DFT results

## 4H-SiC, B–vacancy defect pair (BSi–VC), 4H polytype, charge 0, spin 1/2, on the hexagonal site of C and the quasi-cubic site of Si, about Cs symmetry, nucleus: C with 4 Si at 1.88 to 1.89 Å, 4.83 Å from the atom with the most spin, mean of 2 alike
HSE06 results
principal ¹³C hyperfine value (smallest in size): 23.2 MHz
principal ¹³C hyperfine value (middle in size): 23.5 MHz
principal ¹³C hyperfine value (largest in size): 31.7 MHz
core-polarization part of the isotropic ¹³C hyperfine coupling: -2.29 MHz

## amorphous SiBCN with 8% H (modelled as Si28B24N54C8H10), reaction Si-C + HF → Si-F + H-C of one molecule with one Si-C bond, at one 1.96 Å bond picked as typical, with the attacked Si bonded to 3 N and 1 C, and the leaving C to 1 B and 3 Si at angles of 80°, 108° and 134° to the bond
r2SCAN on r2SCAN+rVV10 geometries results
remark: the same calculation in r2SCAN+rVV10 missed its lab check on reaction energies; the glass is a bond-switching model; other bonds change too; this glass's gap and easiest reactions may be those of defects; the molecule splits at another bond first
reaction energy (from the free gas and the empty glass, negative if favourable): -0.47 eV

## WSi2 in I4/mmm, substrate-free layer, 1.19 nm thick, parallel to the (101) plane, 12 atomic planes, Si termination top and bottom, bulk-truncated d12(Si–W) = 0.99 Å, 300 K, I ∥ [010]
RPBE on rescaled r2SCAN geometries results
remark: not checked against measurements
ballistic conductance per width (Fermi level shifted by -0.2 eV): 9.23 G₀/nm
ballistic conductance per width (Fermi level shifted by -0.1 eV): 8.34 G₀/nm
ballistic conductance per width (Fermi level shifted by +0.1 eV): 6.71 G₀/nm
ballistic conductance per width (Fermi level shifted by +0.2 eV): 5.20 G₀/nm

## amorphous HfO2 surface bearing 6.7 OH groups per nm², reaction O-H* + HfCp2Cl2 → O-Hf(C5H5)Cl2* + CpH (HfCp2Cl2 = dichlorobis(cyclopentadienyl)hafnium) at a full inhibitor layer of (dimethylamino)trimethylsilane (bound by SiMe3(NMe2) + H* → SiC3H9* + C2H7N; 2.5 per nm²), 1.19 nm² of surface per supercell
rev-vdW-DF2//r2SCAN+rVV10 results
remark: not checked against measurements; one patch of a glass that a learned potential made; other bonds change too
reaction energy (from the separated reactants to the adsorbed products): 1.38 eV
reaction energy (from the separated reactants to the separated products): 1.04 eV